Calculated properties

* Al4Nb3C6 [R-3m]: SOGGA11 V/N 11 Å³ per atom
* Na3NbS2Se2 [Cmm2, no. 35]: PET-OMat-S (machine-learned potential) G_VRH 3.33 GPa, Young's modulus (Voigt–Reuss–Hill average) 8.79 GPa, Voigt-Reuss-Hill Poisson ratio ν_VRH 0.320, longitudinal wave speed c_L in a polycrystal 2.622 km/s, polycrystalline transverse sound velocity 1.350 km/s, Θ_D (elastic) 127.9 K
* NbFe2Ni5 [I4/mmm, no. 139], constrained to the CrFe2Ni5 lattice: PBEsol average nearest-neighbor distance 2.462 Å, average distance from the Nb site to its 12 nearest neighbors 2.477 Å
* Cd2CuC10N4O8H14Cl4 [P-1, no. 2]: HSE06 heat of formation -0.6 eV/atom
* USbBi [P4/nmm, no. 129], +3.6% (100) biaxial strain: PBEsol magnetization M 0.6 Bohr magnetons per atom
* WCu8 [I4/mmm, no. 139], constrained to the WNi8 lattice: PET-OMat-S (machine-learned potential) K_0 251 GPa
* ordered Zr0.5Ti0.5Ir3 [Fm-3m, no. 225], under uniaxial strain of -0.8% in the [001] direction: PBEsol+DMFT largest paramagnetic-state d-shell local moment at long times 0.034 μB, largest equal-time local magnetic moment of any d shell 1.562 μB, quasi-particle mass in units of the bare band mass 1.009
* BaFeSeO6 [P312, no. 149], constrained to the BaFeTeO6 lattice: LDA max. atomic spin moment m_s 1.718 μB
* PtCo4Pd [P3m1]: PBEsol DOS within ~0.2 eV of E_F 0.831 states/eV per atom, electron spin polarization in an energy window around E_F -56.94 %, max. atomic spin moment m_s 1.799 μB, orbital magnetic moment μ_L of the most magnetic species 0.088 μB
* IrZn2Ge [P6_3/mmc, no. 194]: PBEsol V/N 15 Å³ per atom
* Sr2Ag2MgO2Se2 [I4/mmm]: PBEsol calculated minimum direct band gap 0.897 eV
* ScInSe2 [R-3m, no. 166], constrained to the DyInSe2 lattice: SevenNet-0 (machine-learned potential) stiffness matrix element C44 11.04 GPa, Voigt-Reuss-Hill Poisson ratio ν_VRH 0.288, longitudinal wave speed c_L in a polycrystal 3.280 km/s, polycrystalline transverse sound velocity 1.789 km/s, Θ_D (elastic) 193.6 K